{"formula": "rhombohedral SnMgN2", "sg": "#160", "case": "C_N (next to 3 Mg and 1 Sn), 1 in 14", "xc": "SevenNet-0 (machine-learned potential)", "energy of substitution [eV]": 3.08}
{"formula": "monoclinic Al4N3P", "sg": "#6", "case": "N_P^{0}, under +1.5% of biaxial strain in the (001) plane (on the ordered crystal's own axes), 32-atom cell", "xc": "HSE06@PBE", "theoretical largest energy gap near the Fermi level [eV]": 2.146, "theoretical energy gap between occupied and unoccupied states [eV]": 2.146}
{"formula": "δ′-Ti2N", "sg": "I41/amd", "case": "(100) surface, 8.2 Å film", "xc": "PET-MAD-S 1.6 (machine-learned potential)", "surface energy σ [J/m2]": 2.13}
{"formula": "HfZrTi2S8", "sg": "P3m1", "case": "neutral H interstitial, 36-atom cell, from the pure elements", "xc": "DFT-LDA", "remark": "doubtful: it includes the strain energy of another functional's geometry", "ΔEf [eV]": -0.25}